{"compound": "PtGeTe", "space_group": "P2_13, No. 198", "method": "r2SCAN meta-GGA", "density [g/cm³]": 10.52, "cohesive energy [eV/atom]": 4.42}
{"compound": "Tl3NbSe4", "space_group": "I-43m, No. 217", "method": "r2SCAN+rVV10", "magnetic moment [μB/atom]": 0.00}
{"compound": "PbNb2CF2", "space_group": "P-3m1, No. 164", "method": "r2SCAN+rVV10, for the best-conducting or the mean polarisation", "energy of the lowest plasmon for the best-conducting or the mean polarisation [eV]": 5.04}
{"compound": "Rb2KAlCl6", "space_group": "Fm-3m, No. 225", "method": "time-dependent LDA", "main peak of electron energy loss by TDDFT [eV]": 21.9}
{"compound": "SrZnBi2", "space_group": "I4/mmm, No. 139", "method": "r2SCAN meta-GGA", "volume [Å³/atom]": 30.0}
{"compound": "MgTi3ON3", "space_group": "P4/mmm, No. 123", "method": "r2SCAN meta-GGA", "formation energy [eV/atom]": -2.14}
{"compound": "zinc rhodium oxide (ZnRh2O4)", "space_group": "Fd-3m, No. 227", "method": "r2SCAN meta-GGA", "density [g/cm³]": 7.20, "energy above competing phases [meV/atom]": -37, "cohesive energy [eV/atom]": 4.53}
{"compound": "SrMg2Pd2", "space_group": "Pnma, No. 62", "method": "r2SCAN meta-GGA", "formation energy [eV/atom]": -0.55}